| Formula | Case | Functional | Remark | Electric quadrupole coupling constant C_Q of the O-17 nucleus [MHz] |
|---|---|---|---|---|
| amorphous form of InGaZnO₄ | O atom (bonded to 2 In and 1 Zn at 1.87 to 2.05 Å), quenched, defect-free, sample ID 5 | r2SCAN with semicore states | such values missed their lab check; a learned potential made the glass | 4.87 |